Computed values

Within PBEsol ΔSCF on r2SCAN+rVV10 geometries, a surface Ru atom (bonded to 9 Ru, and to O of the adsorbate; 1.2 Å below the adsorbate-free surface's top heavy atom) beside intact adsorbed Si(nPr)(OMe)3 on Ru(0001)-(2×2) with 0.25 ML of O in hcp sites (adsorbed at an areal density of 0.57/nm²) (remark: its lab check passed, but had no case like this) is found to have a Ru 3d5/2 core-level binding energy (CLBE, Fermi-level reference, aligned to one measured peak) of 279.68 eV and a Ru 3d5/2 core-level shift with respect to the substrate line of -0.31 eV.